Calculations on an O atom (bonded to 2 In, 1 Ga and 1 Zn; 3.38 Å from the defect) at an O vacancy holding one H (charge +1; as H on metal; the missing O was bonded to 1 In, 1 Ga and 2 Zn; nearest metals Zn at 2.1 Å, Ga at 2.1 Å, In at 2.1 Å, Zn at 2.3 Å and Zn at 3.3 Å) in amorphous InGaZnO4 with HSE06 on r2SCAN geometries (remark: such values missed their lab check; a learned potential made the glass) yield a quadrupole coupling C_Q of ¹⁷O of 3.48 MHz.
With transition-state theory on optB88-vdW//r2SCAN+rVV10, we obtain for the reaction O-[C3H9Si]* + Ru(acac)3 → O-Ru(acac)2* + [C3H9Si]acac (Ru(acac)3 = tris(acetylacetonato)ruthenium) at a full inhibitor layer of (dimethylamino)trimethylsilane (bound by SiMe3(NMe2) + H* → SiC3H9* + C2H7N; 0.7 per nm²) on SiOCH, modeled as methylated amorphous SiO2 with 2.8 Si-CH3 and 1.4 OH per nm² (A = 1.45 nm², P = 10 Pa) (remark: not checked against measurements; a higher saddle may lie on the way; crowded by its periodic images; from a constrained structure, not a true saddle; one patch of a glass that a learned potential made; the slab may have a lower form; with estimated vibrations) a log10 of the net rate per site in s⁻¹, ignoring competing reactions (150 °C) of -23.6, a log10 of the net rate per site in s⁻¹, ignoring competing reactions (250 °C) of -18.7 and a log10 of the net rate per site in s⁻¹, ignoring competing reactions (350 °C) of -16.5.
With GGA-PBEsol, we obtain for the band of the O-H stretch of OH bonded to Hf and Zr (one mode per cell) at the reacting site after the step O-H* + HfCl4 → O-HfCl3* + HCl on hydroxylated monoclinic ZrO2(-111) slab carrying 4.5 bridging OH groups per square nanometer (1.3 nm² per periodic cell) (remark: not checked against measurements; the product may have lower forms) an infrared intensity (per cell, field normal to the surface) of 1.1 km/mol.
Calculations on CH3CH2CH3 adsorbed on the N-terminated (10-11) surface of ε-TaN with RPBE//rev-vdW-DF2 (remark: the same calculation in rev-vdW-DF2 missed its lab check) yield an adsorption energy (negative if bound) of -0.02 eV and a formation energy (against CH4(g) and H2(g)) of 1.59 eV.
Calculations on the reaction of CH3C(O)OOH with Si(GeH3)(SiH3)2(SiH2OH) in water to give CH3COOH and Si(GeH3)(SiH3)2(OSiH2OH) (1 M undissociated species in pure water, implicit solvent only) with r2SCAN-D4/SMD//B3LYP-D4 (remark: checked against only a few measurements) yield a Gibbs energy of reaction at 25 °C of -480.0 kJ/mol.
Calculations on the gas-phase reaction SeHEt → SeH + Et with PBE0-D3(BJ) yield a Se-C distance to the leaving ligand in the reactant of 1.957 Å, a total Wiberg-Mayer bond order to the leaving ligand of 1.00, a relaxed force constant of the bond that breaks of 242 N/m, a Bader charge on the leaving ligand in the reactant of -0.03 e and an electronic dissociation energy to unrelaxed fragments of 310 kJ/mol.
With DLPNO-CCSD(T)/CBS//B3LYP-D4 plus ωB97M-V/SMD solvation, we obtain for the aqueous oxidation of the Si-Si bond of SiH2(OH)-SiH2PH2 (a cluster model of phosphorus-doped silicon) by H2O2 (3 further explicit waters, etchant at 1 mol/L, multistep oxidation) (remark: this method missed its lab check; the change with temperature is unreliable) a log10 of the Eyring rate per bond in s⁻¹ (80 °C, 1 mol/L of etchant) of -2.9.
With B3LYP-D4/C-PCM, we obtain for the first intermediate in the aqueous cleavage of the Si-O bond of Si(OH)2F-OSi(OH)3 (a cluster model of SiO2) by water (helped by H2PO4⁻) (3 further explicit waters, etchant at 1 mol/L, associative path; at this point: adduct) a Si-O distance (bond to the leaving group) of 1.654 Å.
Calculations on gaseous Zr(MeCp)Me (name: methyl(methylcyclopentadienyl)zirconium) with ωB97M-V//ωB97X-D3(BJ) (remark: the singlet is spin-contaminated, so the true gap is probably about twice this) yield an electronic energy of the singlet relative to the triplet of 0.10 eV.
With rev-vdW-DF2 on r2SCAN+rVV10 geometries, we obtain for one Ni atom on free-standing pristine graphene, at 4% biaxial tension (remark: not checked against measurements) a barrier to pass through the sheet from where it lands of 5.08 eV.
Calculations on chlorine substituting for oxygen in amorphous indium zinc oxide with In:Zn = 1:1 (O site originally coordinated by Zn (1.93 Å) and three In (2.11, 2.13, 2.62 Å), EF at the CBM, referenced to ½Cl2 and ½O2) with r²SCAN (remark: a learned potential made the glass; not checked against measurements; one site in one model; includes a lasting rearrangement of the glass) yield a formation energy (charge +1) of 0.70 eV.
Calculations on interstitial H in α-Al2O3 (space group R-3c) (net spin 1 μB at charge 0 and 0 μB at charge -1) with HISS (remark: one charge is never the lowest (negative U); from an extrapolated curve; such barriers missed their lab check, and real ones can be far lower) yield a classical capture barrier from the configuration-coordinate curves (hole capture at charge -1) of 0.98 eV.
With PBE0-D3(BJ)//ωB97X-D3(BJ), we obtain for electron-impact ion-pair formation from gas-phase RuO2H2 giving rearranged RuO2H⁺ and H⁻ (remark: not checked against measurements) a thermochemical threshold energy at 0 K of 11.08 eV.
Calculations on the reaction of Rh(CH2CHCHCH2)* with O* forming Rh* and CH2CHCHCH2O* on Rh(211) with harmonic transition-state theory on rev-vdW-DF2 (remark: this method missed its lab check on barriers; the saddle is only one stage's, and another may be higher; DFT didn't follow the whole path) yield a log10 of the forward rate constant in s⁻¹ (200 °C, per site at unit coverages) of -7.3, a log10 of the forward rate constant in s⁻¹ (300 °C, per site at unit coverages) of -3.8, a log10 of the forward rate constant in s⁻¹ (400 °C, per site at unit coverages) of -1.4 and a log10 of the backward rate constant in s⁻¹ (300 °C, per site at unit coverages) of 3.4.
With r2SCAN+rVV10//rev-vdW-DF2, we obtain for Al(Me-amd)(CH3)2* → Al(CH3)2* + Me-amd* on Al/Ni-terminated NiAl(110) (Me-amd: N,N'-dimethylacetamidinate) (remark: this method puts whole depositions too far uphill) a reaction energy (each species adsorbed separately) of 0.17 eV.
Calculations on the aqueous reaction Si(NH2)2F-NH2 + F⁻ (Si–N cleavage, SiN_x cluster model) (3 additional explicit water molecules, 1 M etchant, associative mechanism) with LC-ωPBE-D3(BJ)/SMD//B3LYP-D4 (remark: this method missed its lab check; the change with temperature is unreliable; ωB97M-V's Si-N barriers are far below those from measured etch rates) yield a log10 of the Eyring rate per bond in s⁻¹ (80 °C, 1 mol/L of etchant) of -1.0.
Calculations on the electron-impact fragmentation of SiOF2 gas into the cation SiF2⁺ and the atomic anion O⁻ with PBE0-D3(BJ)//ωB97X-D3(BJ) (remark: not checked against measurements) yield a thermochemical threshold energy at 0 K of 14.36 eV.
With harmonic transition-state theory on optB88-vdW//rev-vdW-DF2, we obtain for the reaction SiCH3* → CH3* + Si* on Si-terminated hexagonal MoSi2(10-11) (remark: the same calculation in rev-vdW-DF2 missed its lab check on barriers) a log10 of the forward rate constant in s⁻¹ (200 °C) of -3.4, a log10 of the forward rate constant in s⁻¹ (300 °C) of -0.6, a log10 of the forward rate constant in s⁻¹ (400 °C) of 1.3 and a log10 of the backward rate constant in s⁻¹ (300 °C, per site at unit coverages) of 0.7.
Calculations on the aqueous cleavage of the Ti-N bond of Ti(OH)3-NH2 (a cluster model of the oxidised surface of a nitride of Ti) by HF (3 further explicit waters, etchant at 1 mol/L, a path on which the metal first binds the new group) with ωB97M-V/SMD//B3LYP-D4 (remark: this method missed its lab check; the metal has fewer neighbors than in many solids, so may react far more easily than its film; the metal may hold too few waters; ωB97M-V's barriers on metals are below measured ones) yield a gas-phase electronic part of the Gibbs energy barrier at 25 °C of 7.1 kJ/mol, a continuum solvation part of the Gibbs energy barrier at 25 °C of 39.2 kJ/mol, a zero-point part of the Gibbs energy barrier at 25 °C of -10.9 kJ/mol, a thermal enthalpy part of the Gibbs energy barrier at 25 °C of 0.8 kJ/mol and an entropic (-TΔS) part of the Gibbs energy barrier at 25 °C of -3.1 kJ/mol.
With rev-vdW-DF2, we obtain for an ordered monolayer of the amine C18H39N (R-NH2 → RNH2*, R = octadecyl) on bare Cu2O(111) surface (molecular coverage 4.84 nm⁻², 3 per periodic cell) (remark: this kind of calculation missed its lab check; a non-stoichiometric surface may be more stable; not every molecule is bonded to the surface; includes a rearrangement of the surface) a monolayer thickness (from the uncoated surface's top atom to the molecules', not counting H) of 21.0 Å.
With r²SCAN, we obtain for an O atom (bonded to 4 Ga; 3.69 Å from the defect) at an O vacancy holding two H (charge +2; as one H on metal and a hydroxyl; the missing O was bonded to 3 Ga; nearest metals Ga at 1.8 Å, Ga at 1.8 Å, Ga at 2.6 Å, Ga at 3.1 Å and Ga at 3.5 Å) in Ga2O3 with an amorphous structure (remark: such values missed their lab check; a learned potential made the glass) a quadrupole coupling C_Q of ¹⁷O of -4.17 MHz and a field-gradient asymmetry η of 0.56.
With binary-encounter-Bethe (BEB) theory on Hartree-Fock orbitals with an ωB97M-V threshold, we obtain for gaseous c-C2H4O (name: ethylene oxide) (remark: not checked against measurements) an electron-impact ionization rate coefficient (Maxwellian electrons, kT = 2 eV) of 1.3e-16 m³/s, an electron-impact ionization rate coefficient (Maxwellian electrons, kT = 3 eV) of 1.1e-15 m³/s, an electron-impact ionization rate coefficient (Maxwellian electrons, kT = 5 eV) of 7.4e-15 m³/s and an electron-impact ionization rate coefficient (Maxwellian electrons, kT = 10 eV) of 4.1e-14 m³/s.
Calculations on the gas-phase abstraction Ir(MeCp)(chd) + O → Ir(cyclo[C(CH2)CHCHCHCH])(chd) + OH (chd: 1,3-cyclohexadiene) with transition-state theory with Eckart tunneling on PBE0-D3(BJ)//ωB97X-D3(BJ) (remark: not checked against measurements; a lower saddle may exist) yield a log10 of the rate constant in cm³ molecule⁻¹ s⁻¹ (100 °C, high-pressure limit) of -10.4, a log10 of the rate constant in cm³ molecule⁻¹ s⁻¹ (200 °C, high-pressure limit) of -10.8, a log10 of the rate constant in cm³ molecule⁻¹ s⁻¹ (300 °C, high-pressure limit) of -11.0 and a log10 of the rate constant in cm³ molecule⁻¹ s⁻¹ (400 °C, high-pressure limit) of -11.2.
Calculations on a free-standing (110)-oriented film of polar orthorhombic HfO2 (Pmn21, 5 cation layers thick) (each surface loses 2 O per 47 Å² cell and gains 2 F per O lost, hkl referred to a 3.4 × 5.1 × 3.8 Å cell) with r2SCAN+rVV10 (remark: not checked against measurements) yield a mean bond length in cation layer 1 (counted from the surface, mean of both faces) of 2.083 Å, a mean bond length in cation layer 2 (counted from the surface, mean of both faces) of 2.129 Å and a mean bond length in cation layer 3 (counted from the surface, mean of both faces) of 2.128 Å.
Calculations on TiCl4 on O-precovered Mo(110) (half monolayer, threefold hollows, 2×1 periodicity) (coverage 0.89 × 10¹⁴ cm⁻², molecular state) with vdW-DF2 (remark: not checked against measurements; partly dissociated, with a bond stretched by over 18%; at best metastable, as a reacted form is lower in r2SCAN+rVV10) yield an adsorption energy (negative if bound) of -1.15 eV.
Calculations on the band of the Al-N stretch of NH bonded to Al and Hf (mixed with the motion of the slab's own bonds; one mode per cell) at the reacting site after the step N-H* + Hf(NEtMe)4 → N-Hf(NEtMe)3* + HNEtMe on saturated AlN(10-10) with one Al–NH2 bond per topmost Al and one N–H bond per topmost N (0.9 nm² per periodic cell) with r2SCAN+rVV10 (remark: noisy force constants; the product may have lower forms) yield a harmonic wavenumber of 813 cm-1.
Calculations on the gas-phase reaction Al(CH3CH(CH2)CH3)I2 → AlHI2 + CH3C(CH2)CH3 with rev-vdW-DF2//PBE0-D3(BJ) (remark: the same calculation in ωB97M-V missed its lab check) yield a reaction enthalpy at 298 K of 104.3 kJ/mol.
Calculations on the aqueous oxidation of the Ge-Ge bond of GeH3-GeH3 (a cluster model of germanium) by H2O2 (single-step oxidation in 1 M etchant, 3 extra water molecules treated explicitly) with LC-ωPBE-D3(BJ)/SMD//B3LYP-D4 (remark: this method missed its lab check; B3LYP-D4 and ωB97M-V disagree, so the saddle may be misplaced; ωB97M-V's barriers for Ge and SiGe are far above those from measured etch rates) yield a Gibbs energy barrier at 25 °C (largest rise from the reactants or any minimum reached first) of 213.0 kJ/mol and a log10 of the Eyring rate per bond in s⁻¹ (25 °C, 1 mol/L of etchant) of -24.5.
With rev-vdW-DF2, we obtain for solid Hf(C9H27Si4)(NMe2)3 (C9H27Si4 has SMILES C[Si](C)(C)[Si-]([Si](C)(C)C)[Si](C)(C)C) (crystal of discrete molecules packed in R3c, 2 f.u. in the primitive cell) (remark: this method missed its lab check on differences between like compounds; melting and decomposition are ignored; this method overstates metal-organics' vapor pressures, on average over tenfold; this functional's sublimation energies depend on the pseudopotentials) a log10 of the vapor pressure in Pa (25 °C) of -6.1, a log10 of the vapor pressure in Pa (125 °C) of -0.1, a log10 of the vapor pressure in Pa (175 °C) of 1.8, a log10 of the vapor pressure in Pa (225 °C) of 3.4 and a sublimation temperature at a vapor pressure of 1 Torr of 457 K.
Calculations on the gas-phase dissociative ionization e⁻ + InMeBr → InBr⁺ + CH3 + 2 e⁻ with CCSD(T)//ωB97X-D3(BJ) (remark: not checked against measurements) yield a thermochemical threshold energy at 0 K of 9.82 eV.
With RPA+rSE@PBEsol//r2SCAN+rVV10, we obtain for SiCl4 adsorbed on a bare In0.5Ga0.5As(110) slab (coverage 0.69 × 10¹⁴ cm⁻², molecular state) (remark: not checked against measurements; the alloy is an ordered stand-in; at best metastable, as a reacted form is lower in r2SCAN+rVV10) an adsorption energy (negative if bound) of -0.48 eV.
With PBEsol on r2SCAN geometries, we obtain for Cu substituted at the Ta position in non-crystalline Ru50Ta50 (mean value over the sites sampled) (remark: not checked against measurements; a learned potential made the glass; only 2 sites gave a value; sites were chosen for an easy hop of the host's atom) a binding energy to a neighbouring Ta vacancy (positive if they attract) of -0.04 eV and a barrier to hop into a neighbouring Ta vacancy of 0.43 eV.